Task: estimate the revPBE result for a (11-20) film of MgZnSe2 (about 8 Å thick).
Answer: E$_{vac}$ − E$_{VBM}$ 5.95 eV

Task: estimate the PBE result for the (11$\bar{2}$0) surface plane of AlFeLa$_2$O$_6$ [No. 148] (11.1-Å-thick slab) (remark: not the ground state).
Answer: E$_{vac}$ − E$_{VBM}$ 4.85 eV

Q: What does LDA give for a freestanding sheet of cadmium(II) chloride (CdCl$_2$) [No. 115] (3-layer-thick film)?
A: The E$_{vac}$ − E$_{VBM}$ is 7.59 eV.

Q: What does PBE give for the (11$\bar{2}$0) surface plane of SnPbSeTe [No. 160] (8.9-Å-thick slab)?
A: The E$_{vac}$ − E$_{VBM}$ is 4.65 eV.

Task: estimate the PBE0@PBE result for the (010) surface plane of lanthanum tantalate (LaTaO$_4$) [No. 15] (17.1-Å-thick slab).
Answer: E$_{vac}$ − E$_{VBM}$ 8.49 eV

Task: estimate the HSE06@PBE result for the (100) surface plane of Ga$_3$PAs$_2$ [No. 31] (4.0-Å-thick slab).
Answer: E$_{vac}$ − E$_{VBM}$ 5.75 eV

Task: estimate the HSE06@PBE result for the (11-20) surface of K4SeTe [R-3m] (5.6 Å film).
Answer: E$_{vac}$ − E$_{VBM}$ 4.12 eV

Q: What does vdW-DF-C09 give for a freestanding sheet of 1T-PtSSe (2-layer-thick film) (remark: doubtful)?
A: The E$_{vac}$ − E$_{VBM}$ is 4.75 eV.